DFT results

We ran collision-limit rate theory on PBE0-D3(BJ)//ωB97X-D3(BJ) on the ligand redistribution Ti(CH₃)Cl₃(g) + BH₃(g) → TiH(CH₃)Cl₂(g) + BH₂Cl(g) (remark: not checked against measurements; no saddle was found, and the real rate may be far lower; the pair may be trapped as a complex) and found that its log10 of an upper bound on the rate constant in cm³ molecule⁻¹ s⁻¹ (100 °C, high-pressure limit) is -20.5, its log10 of an upper bound on the rate constant in cm³ molecule⁻¹ s⁻¹ (200 °C, high-pressure limit) is -17.8, its log10 of an upper bound on the rate constant in cm³ molecule⁻¹ s⁻¹ (300 °C, high-pressure limit) is -16.0 and its log10 of an upper bound on the rate constant in cm³ molecule⁻¹ s⁻¹ (400 °C, high-pressure limit) is -14.7.
When the ligand redistribution AlCl₃(g) + BH₃(g) → AlHCl₂(g) + BH₂Cl(g) is calculated with collision-limit rate theory on ωB97M-V//ωB97X-D3(BJ) (remark: not checked against measurements; no saddle was found, and the real rate may be far lower), the log10 of an upper bound on the rate constant in cm³ molecule⁻¹ s⁻¹ (100 °C, high-pressure limit) is -14.6, the log10 of an upper bound on the rate constant in cm³ molecule⁻¹ s⁻¹ (200 °C, high-pressure limit) is -13.3, the log10 of an upper bound on the rate constant in cm³ molecule⁻¹ s⁻¹ (300 °C, high-pressure limit) is -12.3 and the log10 of an upper bound on the rate constant in cm³ molecule⁻¹ s⁻¹ (400 °C, high-pressure limit) is -11.7.
We ran collision-limit rate theory on PBE0-D3(BJ)//ωB97X-D3(BJ) (ωB97X-V for some structures) on the gas-phase protolysis MoCl5 + HCOOH → Mo(HCOO)Cl4 + HCl (remark: the same calculation in ωB97M-V missed its lab check on rates; no saddle was found, and the real rate may be far lower) and found that its log10 of an upper bound on the rate constant in cm³ molecule⁻¹ s⁻¹ (100 °C, high-pressure limit) is -10.9, its log10 of an upper bound on the rate constant in cm³ molecule⁻¹ s⁻¹ (200 °C, high-pressure limit) is -10.8, its log10 of an upper bound on the rate constant in cm³ molecule⁻¹ s⁻¹ (300 °C, high-pressure limit) is -10.8 and its log10 of an upper bound on the rate constant in cm³ molecule⁻¹ s⁻¹ (400 °C, high-pressure limit) is -10.7.
When the ligand redistribution TiBr₄(g) + BH₃(g) → TiHBr₃(g) + BH₂Br(g) is calculated with collision-limit rate theory on ωB97M-V//ωB97X-D3(BJ) (remark: not checked against measurements; no saddle was found, and the real rate may be far lower), the log10 of an upper bound on the rate constant in cm³ molecule⁻¹ s⁻¹ (100 °C, high-pressure limit) is -17.9, the log10 of an upper bound on the rate constant in cm³ molecule⁻¹ s⁻¹ (200 °C, high-pressure limit) is -15.7, the log10 of an upper bound on the rate constant in cm³ molecule⁻¹ s⁻¹ (300 °C, high-pressure limit) is -14.2 and the log10 of an upper bound on the rate constant in cm³ molecule⁻¹ s⁻¹ (400 °C, high-pressure limit) is -13.1.
We ran collision theory for hard spheres 5 Å across on the gas-phase reaction Si(OCH3)3(CH2CH2CH3) + Si(O)(OSiH3)3 → Si(OCH2)(OCH3)2(CH2CH2CH3) + Si(OH)(OSiH3)3 (second reactant: a molecular model of a non-bridging oxygen, which is an Si-O radical; surface modeled: silica) (remark: not checked against measurements; no saddle was found, and the real rate may be far lower) and found that its log10 of an upper bound on the rate constant in cm³ molecule⁻¹ s⁻¹ (100 °C, high-pressure limit) is -9.6, its log10 of an upper bound on the rate constant in cm³ molecule⁻¹ s⁻¹ (200 °C, high-pressure limit) is -9.6, its log10 of an upper bound on the rate constant in cm³ molecule⁻¹ s⁻¹ (300 °C, high-pressure limit) is -9.5 and its log10 of an upper bound on the rate constant in cm³ molecule⁻¹ s⁻¹ (400 °C, high-pressure limit) is -9.5.
When the ligand redistribution ScCl₃(g) + AlH(CH₃)₂(g) → ScHCl₂(g) + Al(CH₃)₂Cl(g) is calculated with collision-limit rate theory on CCSD(T)//ωB97X-D3(BJ) (remark: not checked against measurements; no saddle was found, and the real rate may be far lower; the pair may be trapped as a complex), the log10 of an upper bound on the rate constant in cm³ molecule⁻¹ s⁻¹ (100 °C, high-pressure limit) is -16.1, the log10 of an upper bound on the rate constant in cm³ molecule⁻¹ s⁻¹ (200 °C, high-pressure limit) is -14.5, the log10 of an upper bound on the rate constant in cm³ molecule⁻¹ s⁻¹ (300 °C, high-pressure limit) is -13.4 and the log10 of an upper bound on the rate constant in cm³ molecule⁻¹ s⁻¹ (400 °C, high-pressure limit) is -12.6.
We ran collision-limit rate theory on PBE0-D3(BJ)//ωB97X-D3(BJ) on the ligand redistribution Ga(CH₃)₃(g) + Al(CH₃)₂Cl(g) → Ga(CH₃)₂Cl(g) + Al(CH₃)₃(g) (remark: not checked against measurements; no saddle was found, and the real rate may be far lower) and found that its log10 of an upper bound on the rate constant in cm³ molecule⁻¹ s⁻¹ (100 °C, high-pressure limit) is -12.5, its log10 of an upper bound on the rate constant in cm³ molecule⁻¹ s⁻¹ (200 °C, high-pressure limit) is -11.9, its log10 of an upper bound on the rate constant in cm³ molecule⁻¹ s⁻¹ (300 °C, high-pressure limit) is -11.4 and its log10 of an upper bound on the rate constant in cm³ molecule⁻¹ s⁻¹ (400 °C, high-pressure limit) is -11.1.
We ran collision-limit rate theory on CCSD(T)//ωB97X-D3(BJ) on the ligand redistribution NbF₅(g) + BH₃(g) → NbHF₄(g) + BH₂F(g) (remark: not checked against measurements; no saddle was found, and the real rate may be far lower) and found that its log10 of an upper bound on the rate constant in cm³ molecule⁻¹ s⁻¹ (100 °C, high-pressure limit) is -9.9, its log10 of an upper bound on the rate constant in cm³ molecule⁻¹ s⁻¹ (200 °C, high-pressure limit) is -9.6, its log10 of an upper bound on the rate constant in cm³ molecule⁻¹ s⁻¹ (300 °C, high-pressure limit) is -9.4 and its log10 of an upper bound on the rate constant in cm³ molecule⁻¹ s⁻¹ (400 °C, high-pressure limit) is -9.3.
We ran collision-limit rate theory on r2SCAN-D4//ωB97X-D3(BJ) on the reaction RhCl(CO)₂(g) + SiH₃N(CH₃)₂(g) → Rh(N(CH₃)₂)(CO)₂(g) + SiH₃Cl(g) (ligand exchange) (remark: not checked against measurements; no saddle was found, and the real rate may be far lower; the pair may be trapped as a complex) and found that its log10 of an upper bound on the rate constant in cm³ molecule⁻¹ s⁻¹ (100 °C, high-pressure limit) is -11.6, its log10 of an upper bound on the rate constant in cm³ molecule⁻¹ s⁻¹ (200 °C, high-pressure limit) is -11.4, its log10 of an upper bound on the rate constant in cm³ molecule⁻¹ s⁻¹ (300 °C, high-pressure limit) is -11.2 and its log10 of an upper bound on the rate constant in cm³ molecule⁻¹ s⁻¹ (400 °C, high-pressure limit) is -11.1.
We ran collision-limit rate theory on PW6B95-D3(BJ)//ωB97X-D3(BJ) on the ligand redistribution HfCl₄(g) + Al(CH₃)₃(g) → Hf(CH₃)Cl₃(g) + Al(CH₃)₂Cl(g) (remark: not checked against measurements; no saddle was found, and the real rate may be far lower) and found that its log10 of an upper bound on the rate constant in cm³ molecule⁻¹ s⁻¹ (100 °C, high-pressure limit) is -10.3, its log10 of an upper bound on the rate constant in cm³ molecule⁻¹ s⁻¹ (200 °C, high-pressure limit) is -10.0, its log10 of an upper bound on the rate constant in cm³ molecule⁻¹ s⁻¹ (300 °C, high-pressure limit) is -9.8 and its log10 of an upper bound on the rate constant in cm³ molecule⁻¹ s⁻¹ (400 °C, high-pressure limit) is -9.6.
We ran collision-limit rate theory on ωB97M-V//ωB97X-D3(BJ) on the gas-phase ligand exchange HfI4 + BH3 → HfHI3 + BH2I (remark: not checked against measurements; no saddle was found, and the real rate may be far lower) and found that its log10 of an upper bound on the rate constant in cm³ molecule⁻¹ s⁻¹ (100 °C, high-pressure limit) is -23.3, its log10 of an upper bound on the rate constant in cm³ molecule⁻¹ s⁻¹ (200 °C, high-pressure limit) is -19.8, its log10 of an upper bound on the rate constant in cm³ molecule⁻¹ s⁻¹ (300 °C, high-pressure limit) is -17.6 and its log10 of an upper bound on the rate constant in cm³ molecule⁻¹ s⁻¹ (400 °C, high-pressure limit) is -16.0.
We ran collision-limit rate theory on PBE0-D3(BJ)//ωB97X-D3(BJ) on the insertion AlCl₃(g) + SiCl₂(g) → Al(SiCl₃)Cl₂(g) (remark: the same calculation in ωB97M-V missed its lab check on rates; no saddle was found, and the real rate may be far lower; may be far slower at low pressure) and found that its log10 of an upper bound on the rate constant in cm³ molecule⁻¹ s⁻¹ (100 °C, high-pressure limit) is -9.5, its log10 of an upper bound on the rate constant in cm³ molecule⁻¹ s⁻¹ (200 °C, high-pressure limit) is -9.5, its log10 of an upper bound on the rate constant in cm³ molecule⁻¹ s⁻¹ (300 °C, high-pressure limit) is -9.4 and its log10 of an upper bound on the rate constant in cm³ molecule⁻¹ s⁻¹ (400 °C, high-pressure limit) is -9.4.
When the gas-phase reaction AlCl₃ + CH₃OH → Al(CH₃O)Cl₂ + HCl is calculated with collision-limit rate theory on PBE0-D3(BJ)//ωB97X-D3(BJ) (remark: the same calculation in ωB97M-V missed its lab check on rates; no saddle was found, and the real rate may be far lower; the pair may be trapped as a complex), the log10 of an upper bound on the rate constant in cm³ molecule⁻¹ s⁻¹ (100 °C, high-pressure limit) is -12.2, the log10 of an upper bound on the rate constant in cm³ molecule⁻¹ s⁻¹ (200 °C, high-pressure limit) is -11.6, the log10 of an upper bound on the rate constant in cm³ molecule⁻¹ s⁻¹ (300 °C, high-pressure limit) is -11.3 and the log10 of an upper bound on the rate constant in cm³ molecule⁻¹ s⁻¹ (400 °C, high-pressure limit) is -11.0.
When the gas-phase ligand exchange Ti(CH3)Cl3 + Al(CH3)3 → Ti(CH3)2Cl2 + Al(CH3)2Cl is calculated with collision-limit rate theory on PW6B95-D3(BJ)//ωB97X-D3(BJ) (remark: not checked against measurements; no saddle was found, and the real rate may be far lower; a second search found a slower path, over a saddle), the log10 of an upper bound on the rate constant in cm³ molecule⁻¹ s⁻¹ (100 °C, high-pressure limit) is -9.7, the log10 of an upper bound on the rate constant in cm³ molecule⁻¹ s⁻¹ (200 °C, high-pressure limit) is -9.6, the log10 of an upper bound on the rate constant in cm³ molecule⁻¹ s⁻¹ (300 °C, high-pressure limit) is -9.5 and the log10 of an upper bound on the rate constant in cm³ molecule⁻¹ s⁻¹ (400 °C, high-pressure limit) is -9.5.
When the gas-phase ligand exchange TaBr5 + BH3 → TaHBr4 + BH2Br is calculated with collision-limit rate theory on PBE0-D3(BJ)//ωB97X-D3(BJ) (remark: not checked against measurements; no saddle was found, and the real rate may be far lower), the log10 of an upper bound on the rate constant in cm³ molecule⁻¹ s⁻¹ (100 °C, high-pressure limit) is -11.1, the log10 of an upper bound on the rate constant in cm³ molecule⁻¹ s⁻¹ (200 °C, high-pressure limit) is -10.4, the log10 of an upper bound on the rate constant in cm³ molecule⁻¹ s⁻¹ (300 °C, high-pressure limit) is -10.0 and the log10 of an upper bound on the rate constant in cm³ molecule⁻¹ s⁻¹ (400 °C, high-pressure limit) is -9.7.
We ran collision-limit rate theory on PBE0-D3(BJ)//ωB97X-D3(BJ) on the oxidative addition reaction Pt(CH₃)₂ + SiH₂Cl₂ → PtH(SiHCl₂)(CH₃)₂ in the gas phase (remark: the same calculation in ωB97M-V missed its lab check on rates; no saddle was found, and the real rate may be far lower; a species has a lower, rearranged form; may be far slower at low pressure; the bond is only partly broken in the product) and found that its log10 of an upper bound on the rate constant in cm³ molecule⁻¹ s⁻¹ (100 °C, high-pressure limit) is -9.6, its log10 of an upper bound on the rate constant in cm³ molecule⁻¹ s⁻¹ (200 °C, high-pressure limit) is -9.5, its log10 of an upper bound on the rate constant in cm³ molecule⁻¹ s⁻¹ (300 °C, high-pressure limit) is -9.5 and its log10 of an upper bound on the rate constant in cm³ molecule⁻¹ s⁻¹ (400 °C, high-pressure limit) is -9.4.
When the gas-phase ligand exchange AlCl3 + Al(C2H5)3 → Al(C2H5)Cl2 + Al(C2H5)2Cl is calculated with collision theory for hard spheres 5 Å across (remark: not checked against measurements; no saddle was found, and the real rate may be far lower), the log10 of an upper bound on the rate constant in cm³ molecule⁻¹ s⁻¹ (100 °C, high-pressure limit) is -9.6, the log10 of an upper bound on the rate constant in cm³ molecule⁻¹ s⁻¹ (200 °C, high-pressure limit) is -9.5, the log10 of an upper bound on the rate constant in cm³ molecule⁻¹ s⁻¹ (300 °C, high-pressure limit) is -9.5 and the log10 of an upper bound on the rate constant in cm³ molecule⁻¹ s⁻¹ (400 °C, high-pressure limit) is -9.4.
When the ligand redistribution HfI₄(g) + AlH(CH₃)₂(g) → HfHI₃(g) + Al(CH₃)₂I(g) is calculated with collision-limit rate theory on r2SCAN-D4//ωB97X-D3(BJ) (remark: not checked against measurements; no saddle was found, and the real rate may be far lower), the log10 of an upper bound on the rate constant in cm³ molecule⁻¹ s⁻¹ (100 °C, high-pressure limit) is -12.7, the log10 of an upper bound on the rate constant in cm³ molecule⁻¹ s⁻¹ (200 °C, high-pressure limit) is -11.7, the log10 of an upper bound on the rate constant in cm³ molecule⁻¹ s⁻¹ (300 °C, high-pressure limit) is -11.0 and the log10 of an upper bound on the rate constant in cm³ molecule⁻¹ s⁻¹ (400 °C, high-pressure limit) is -10.5.
We ran collision-limit rate theory on ωB97M-V//ωB97X-D3(BJ) on the ligand redistribution TiBr₄(g) + AlI₃(g) → TiBr₃I(g) + AlBrI₂(g) (remark: not checked against measurements; no saddle was found, and the real rate may be far lower) and found that its log10 of an upper bound on the rate constant in cm³ molecule⁻¹ s⁻¹ (100 °C, high-pressure limit) is -9.9, its log10 of an upper bound on the rate constant in cm³ molecule⁻¹ s⁻¹ (200 °C, high-pressure limit) is -9.8, its log10 of an upper bound on the rate constant in cm³ molecule⁻¹ s⁻¹ (300 °C, high-pressure limit) is -9.8 and its log10 of an upper bound on the rate constant in cm³ molecule⁻¹ s⁻¹ (400 °C, high-pressure limit) is -9.7.
When the ligand redistribution ZrF₄(g) + AlI₃(g) → ZrF₃I(g) + AlFI₂(g) is calculated with collision-limit rate theory on ωB97M-V//ωB97X-D3(BJ) (remark: not checked against measurements; no saddle was found, and the real rate may be far lower; the pair may be trapped as a complex), the log10 of an upper bound on the rate constant in cm³ molecule⁻¹ s⁻¹ (100 °C, high-pressure limit) is -9.9, the log10 of an upper bound on the rate constant in cm³ molecule⁻¹ s⁻¹ (200 °C, high-pressure limit) is -9.8, the log10 of an upper bound on the rate constant in cm³ molecule⁻¹ s⁻¹ (300 °C, high-pressure limit) is -9.7 and the log10 of an upper bound on the rate constant in cm³ molecule⁻¹ s⁻¹ (400 °C, high-pressure limit) is -9.6.
When the gas-phase protolysis Al(CH3CH(CH3)O)(CH3)2 + N2H4 → Al(NH2NH)(CH3)2 + CH3CH(CH3)OH is calculated with collision-limit rate theory on PW6B95-D3(BJ)//ωB97X-D3(BJ) (remark: the same calculation in ωB97M-V missed its lab check on rates; no saddle was found, and the real rate may be far lower), the log10 of an upper bound on the rate constant in cm³ molecule⁻¹ s⁻¹ (100 °C, high-pressure limit) is -15.6, the log10 of an upper bound on the rate constant in cm³ molecule⁻¹ s⁻¹ (200 °C, high-pressure limit) is -14.1, the log10 of an upper bound on the rate constant in cm³ molecule⁻¹ s⁻¹ (300 °C, high-pressure limit) is -13.1 and the log10 of an upper bound on the rate constant in cm³ molecule⁻¹ s⁻¹ (400 °C, high-pressure limit) is -12.4.
We ran collision-limit rate theory on r2SCAN-D4//ωB97X-D3(BJ) on the ligand redistribution ScBr₃(g) + Al(CH₃)₂Cl(g) → ScBr₂Cl(g) + Al(CH₃)₂Br(g) (remark: not checked against measurements; no saddle was found, and the real rate may be far lower; the pair may be trapped as a complex) and found that its log10 of an upper bound on the rate constant in cm³ molecule⁻¹ s⁻¹ (100 °C, high-pressure limit) is -9.8, its log10 of an upper bound on the rate constant in cm³ molecule⁻¹ s⁻¹ (200 °C, high-pressure limit) is -9.7, its log10 of an upper bound on the rate constant in cm³ molecule⁻¹ s⁻¹ (300 °C, high-pressure limit) is -9.7 and its log10 of an upper bound on the rate constant in cm³ molecule⁻¹ s⁻¹ (400 °C, high-pressure limit) is -9.6.
When the gas-phase reaction CoCp(CO) + SiH(OSiH3)3 → CoH(Si(OSiH3)3)Cp(CO) (second reactant: a molecular model of a hydride; surface modeled: silica) is calculated with collision-limit rate theory on r2SCAN-D4//ωB97X-D3(BJ) (remark: not checked against measurements; no saddle was found, and the real rate may be far lower; needs a change of spin, so may be far slower; the bond is only partly broken in the product), the log10 of an upper bound on the rate constant in cm³ molecule⁻¹ s⁻¹ (100 °C, singlet path, high-pressure limit) is -9.6, the log10 of an upper bound on the rate constant in cm³ molecule⁻¹ s⁻¹ (200 °C, singlet path, high-pressure limit) is -9.6, the log10 of an upper bound on the rate constant in cm³ molecule⁻¹ s⁻¹ (300 °C, singlet path, high-pressure limit) is -9.5 and the log10 of an upper bound on the rate constant in cm³ molecule⁻¹ s⁻¹ (400 °C, singlet path, high-pressure limit) is -9.5.
When the gas-phase reaction MoO2Br2 + Si(OSiH3)3 → MoOBr2 + Si(O)(OSiH3)3 (second reactant: a molecular model of an E′ centre, which is a threefold Si with an unpaired electron; surface modeled: silica) is calculated with collision-limit rate theory on r2SCAN-D4//ωB97X-D3(BJ) (remark: not checked against measurements; no saddle was found, and the real rate may be far lower; the pair has a much lower bound form, so the molecule may stay on the site instead; the pair may be trapped as a complex), the log10 of an upper bound on the rate constant in cm³ molecule⁻¹ s⁻¹ (100 °C, high-pressure limit) is -26.4, the log10 of an upper bound on the rate constant in cm³ molecule⁻¹ s⁻¹ (200 °C, high-pressure limit) is -22.6, the log10 of an upper bound on the rate constant in cm³ molecule⁻¹ s⁻¹ (300 °C, high-pressure limit) is -20.1 and the log10 of an upper bound on the rate constant in cm³ molecule⁻¹ s⁻¹ (400 °C, high-pressure limit) is -18.3.
We ran collision-limit rate theory on PW6B95-D3(BJ)//ωB97X-D3(BJ) on the ligand redistribution TiBr₄(g) + AlH(CH₃)₂(g) → TiHBr₃(g) + Al(CH₃)₂Br(g) (remark: not checked against measurements; no saddle was found, and the real rate may be far lower) and found that its log10 of an upper bound on the rate constant in cm³ molecule⁻¹ s⁻¹ (100 °C, high-pressure limit) is -9.8, its log10 of an upper bound on the rate constant in cm³ molecule⁻¹ s⁻¹ (200 °C, high-pressure limit) is -9.6, its log10 of an upper bound on the rate constant in cm³ molecule⁻¹ s⁻¹ (300 °C, high-pressure limit) is -9.6 and its log10 of an upper bound on the rate constant in cm³ molecule⁻¹ s⁻¹ (400 °C, high-pressure limit) is -9.5.
We ran collision theory for hard spheres 5 Å across on the gas-phase reaction Al(CH3CH(CH3)O)(CH3)2 + cyclo[NHSiH2NHSiH2] → Al(NHSiH2NHSiH2OCH(CH3)2)(CH3)2 (second reactant: a molecular model of a silazane ring of two Si; surface modeled: silicon nitride) (remark: not checked against measurements; no saddle was found, and the real rate may be far lower) and found that its log10 of an upper bound on the rate constant in cm³ molecule⁻¹ s⁻¹ (100 °C, high-pressure limit) is -9.5, its log10 of an upper bound on the rate constant in cm³ molecule⁻¹ s⁻¹ (200 °C, high-pressure limit) is -9.5, its log10 of an upper bound on the rate constant in cm³ molecule⁻¹ s⁻¹ (300 °C, high-pressure limit) is -9.4 and its log10 of an upper bound on the rate constant in cm³ molecule⁻¹ s⁻¹ (400 °C, high-pressure limit) is -9.4.
When the gas-phase ligand exchange Cu(iPr-amd) + Zn(C2H5)2 → Cu(C2H5) + Zn(iPr-amd)(C2H5) (iPr-amd: N,N'-diisopropylacetamidinate) is calculated with collision theory for hard spheres 5 Å across (remark: not checked against measurements; no saddle was found, and the real rate may be far lower; the pair may be trapped as a complex), the log10 of an upper bound on the rate constant in cm³ molecule⁻¹ s⁻¹ (100 °C, high-pressure limit) is -9.6, the log10 of an upper bound on the rate constant in cm³ molecule⁻¹ s⁻¹ (200 °C, high-pressure limit) is -9.5, the log10 of an upper bound on the rate constant in cm³ molecule⁻¹ s⁻¹ (300 °C, high-pressure limit) is -9.5 and the log10 of an upper bound on the rate constant in cm³ molecule⁻¹ s⁻¹ (400 °C, high-pressure limit) is -9.5.
We ran collision theory for hard spheres 5 Å across on the gas-phase oxidative addition Ru(PhEt) + Si2H6 → Ru(PhEt)(SiH3)2 (PhEt: ethylbenzene) (remark: not checked against measurements; no saddle was found, and the real rate may be far lower; may be far slower at low pressure) and found that its log10 of an upper bound on the rate constant in cm³ molecule⁻¹ s⁻¹ (100 °C, high-pressure limit) is -9.5, its log10 of an upper bound on the rate constant in cm³ molecule⁻¹ s⁻¹ (200 °C, high-pressure limit) is -9.4, its log10 of an upper bound on the rate constant in cm³ molecule⁻¹ s⁻¹ (300 °C, high-pressure limit) is -9.4 and its log10 of an upper bound on the rate constant in cm³ molecule⁻¹ s⁻¹ (400 °C, high-pressure limit) is -9.4.
We ran collision-limit rate theory on CCSD(T)//ωB97X-D3(BJ) on the ligand redistribution SnCl₂(g) + BH₃(g) → SnHCl(g) + BH₂Cl(g) (remark: not checked against measurements; no saddle was found, and the real rate may be far lower) and found that its log10 of an upper bound on the rate constant in cm³ molecule⁻¹ s⁻¹ (100 °C, high-pressure limit) is -15.8, its log10 of an upper bound on the rate constant in cm³ molecule⁻¹ s⁻¹ (200 °C, high-pressure limit) is -14.2, its log10 of an upper bound on the rate constant in cm³ molecule⁻¹ s⁻¹ (300 °C, high-pressure limit) is -13.2 and its log10 of an upper bound on the rate constant in cm³ molecule⁻¹ s⁻¹ (400 °C, high-pressure limit) is -12.5.
When the ligand redistribution Nb(CH₃)₃Cl₂(g) + Al(CH₃)₃(g) → Nb(CH₃)₄Cl(g) + Al(CH₃)₂Cl(g) is calculated with collision-limit rate theory on r2SCAN-D4//ωB97X-D3(BJ) (remark: not checked against measurements; no saddle was found, and the real rate may be far lower; a second search found a slower path, over a saddle), the log10 of an upper bound on the rate constant in cm³ molecule⁻¹ s⁻¹ (100 °C, high-pressure limit) is -12.5, the log10 of an upper bound on the rate constant in cm³ molecule⁻¹ s⁻¹ (200 °C, high-pressure limit) is -11.8, the log10 of an upper bound on the rate constant in cm³ molecule⁻¹ s⁻¹ (300 °C, high-pressure limit) is -11.3 and the log10 of an upper bound on the rate constant in cm³ molecule⁻¹ s⁻¹ (400 °C, high-pressure limit) is -10.9.
When the gas-phase oxidative addition Ir(C2H4)(acac) + H2 → IrH2(C2H4)(acac) (acac: acetylacetonate) is calculated with collision theory for hard spheres 5 Å across (remark: not checked against measurements; no saddle was found, and the real rate may be far lower; may be far slower at low pressure), the log10 of an upper bound on the rate constant in cm³ molecule⁻¹ s⁻¹ (100 °C, high-pressure limit) is -8.8, the log10 of an upper bound on the rate constant in cm³ molecule⁻¹ s⁻¹ (200 °C, high-pressure limit) is -8.8, the log10 of an upper bound on the rate constant in cm³ molecule⁻¹ s⁻¹ (300 °C, high-pressure limit) is -8.7 and the log10 of an upper bound on the rate constant in cm³ molecule⁻¹ s⁻¹ (400 °C, high-pressure limit) is -8.7.
When the ligand redistribution CuI(g) + Si₂H₆(g) → CuH(g) + SiH₃SiH₂I(g) is calculated with collision-limit rate theory on r2SCAN-D4//ωB97X-D3(BJ) (remark: not checked against measurements; no saddle was found, and the real rate may be far lower), the log10 of an upper bound on the rate constant in cm³ molecule⁻¹ s⁻¹ (100 °C, high-pressure limit) is -19.7, the log10 of an upper bound on the rate constant in cm³ molecule⁻¹ s⁻¹ (200 °C, high-pressure limit) is -17.4, the log10 of an upper bound on the rate constant in cm³ molecule⁻¹ s⁻¹ (300 °C, high-pressure limit) is -15.9 and the log10 of an upper bound on the rate constant in cm³ molecule⁻¹ s⁻¹ (400 °C, high-pressure limit) is -14.9.